Calculated properties

MgLaPt4Al2 (space group R-3m, rhombohedral), Al-site Ga (Ga_Al), 1 in 8
functional: r²SCAN+SOC
remark: doubtful: it includes the strain energy of another functional's geometry
substitution energy: 0.69 eV

Mo3Se3I (space group R-3, rhombohedral), neutral Mo vacancy (V_Mo), 28-atom cell, from the pure elements
functional: GGA-PBEsol
ΔEf: 2.15 eV

Nb3Au2 (space group I4/mmm, tetragonal), Au-site Sb (Sb_Au), 1 in 10
functional: r²SCAN+SOC
mean density of states in a window of roughly ±0.4 eV centred on EF: 0.575 states/eV per atom

YScPd (001) (space group Pnma, orthorhombic), 4.2 Å film
functional: HSE
electron work function: 2.55 eV

Tl2HgSnTe4 (100) (space group I-42m, tetragonal), 8.4 Å film
functional: GGA-PBEsol
conduction band minimum below the vacuum level: 4.40 eV

Au4Al (space group P213), (001) surface, 6.9 Å film
functional: r²SCAN
γ_surf: 1.00 J/m2

Ta2Mo2C3 (001) (space group C2/m, monoclinic), 5.2 Å film
functional: r²SCAN+SOC
electron work function: 3.98 eV

CdB2GeO6 (space group R-3, rhombohedral), Cd-site Zn (Zn_Cd), 1 in 4
functional: r²SCAN
substitution energy: 0.07 eV

ordered Hf0.5Zr1.5NbVN4 (space group P1, triclinic)
functional: GGA-PBEsol
ΔHf: -1.52 eV per atom

zirconium germanate (space group I41/a, tetragonal), Zr-site Gd (Gd_Zr), 1 in 4
functional: HSE
calculated largest spacing between adjacent energy levels near the Fermi level: 5.212 eV
calculated energy gap between occupied and unoccupied states: 0.000 eV
total spin moment per cell: 6 μB
largest on-site spin moment: 6.840 μB

cubic barium zirconate, Zr-site Cr (Cr_Zr), 12.5% Cr
functional: r²SCAN+rVV10
total spin moment per cell: 2 μB
largest on-site spin moment: 1.935 μB

calcium nitride fluoride (space group Fd-3m, cubic)
functional: GGA-PBEsol
cell volume per atom: 15.0 Å³ per atom

orthorhombic ZnSiN2 (space group Pna21), In substituting for Zn, 1 in 8
functional: SevenNet-0 (machine-learned potential)
substitution energy: 1.49 eV

ordered Cd0.8Hg0.2S0.8Te0.2 (010) (space group Cm, monoclinic), 8.4 Å film
functional: LDA
conduction band minimum below the vacuum level: 4.40 eV

La2Sb (space group P4/nmm, tetragonal)
functional: HSE
mean density of states in a window of roughly ±0.2 eV centred on EF: 0.822 states/eV per atom

HfCu2Si2 (space group I4/mmm)
functional: HSE
remark: doubtful: it includes the strain energy of another functional's geometry
ΔHf: -0.39 eV per atom

TiNi9Sb2 (space group P4/mmm, tetragonal), neutral Sb on the Ti site (Sb_Ti), 48-atom cell, from the pure elements
functional: GGA-PBEsol
ΔEf: 1.45 eV

MgCoCrS4 (space group Imma, orthorhombic), neutral Co vacancy (V_Co), 28-atom cell, from the pure elements
functional: r²SCAN
remark: doubtful: it includes the strain energy of another functional's geometry
ΔEf: 3.86 eV

NaAgIn2Te4 (100) (space group I-42m, tetragonal), 9.6 Å film
functional: PBEsol+D3(BJ)
conduction band minimum below the vacuum level: 4.04 eV

MgHfPt14 (space group P4/mmm, tetragonal), neutral Hf on the Pt site (Hf_Pt) (site 1 of 5), 32-atom cell, from the pure elements
functional: HSE
remark: doubtful: it includes the strain energy of another functional's geometry
ΔEf: -4.49 eV

ordered ZnSn0.5Ge0.5N2 (space group I-4, tetragonal), Zn-site Al (Al_Zn) (site 1 of 2), 1 in 8
functional: GGA-PBEsol
substitution energy: -1.59 eV

Pd3B (space group Pnma, orthorhombic), Pd-site Cu (Cu_Pd) (13-fold site), 1 in 24
functional: HSE03
mean density of states in a window of roughly ±0.4 eV centred on EF: 0.299 states/eV per atom

Ti2PtPdGa2 (space group P-6m2), Ge substituting for Ga (next to 3 Pd, 2 Pt and 6 Ti), 1 in 12
functional: MACE-MPA-0 (machine-learned potential)
substitution energy: -0.01 eV

NiGaO3 (space group R-3, rhombohedral)
functional: r²SCAN
remark: without LO-TO splitting
ω_max(Γ): 697 cm-1

Ra2SrPtO6 (110) (space group Fm-3m, cubic), 12.1 Å film
functional: GGA-PBEsol
γ_surf: 0.89 J/m2

ordered Ga0.25Al0.75P0.5As0.5 (space group R3m, rhombohedral), neutral P on the Al site (P_Al) (next to 3 As and 1 P), 32-atom cell
functional: AM05
calculated energy gap between occupied and unoccupied states: 0.000 eV

ordered Sn0.5Ge0.25Si0.25 (space group Cm, monoclinic), neutral Ge vacancy (V_Ge) (next to 4 Sn), 24-atom cell
functional: r²SCAN
average nearest-neighbor outward relaxation at the defect site: -0.262 Å
maximum change in position of a host atom: 0.550 Å

ordered Ga1.5Al1.5NP2 (space group Pm, monoclinic), Ga-site Ge (Ge_Ga) (next to 3 N), 1 in 6
functional: PBEsol+D3
remark: doubtful: it includes the strain energy of another functional's geometry
substitution energy: 1.52 eV

Ca2Pt4AgGa3 (space group P-4m2), neutral Ga vacancy (8-fold site), 30-atom cell, from the pure elements
functional: r²SCAN
ΔEf: 1.49 eV

ordered Mg1.5Zn1.5La (11-20) (space group R3m, rhombohedral), 10.0 Å film
functional: GGA-PBEsol
electron work function: 3.49 eV

Sc3In3AlN7 (space group R3m), Ti substituting for Sc (site 1 of 3), 1 in 9
functional: GGA-PBEsol
substitution energy: 0.74 eV

BeZnSe2 (010) (space group Pmc21, orthorhombic), 19.8 Å film
functional: GGA-PBEsol
ionisation energy: 5.62 eV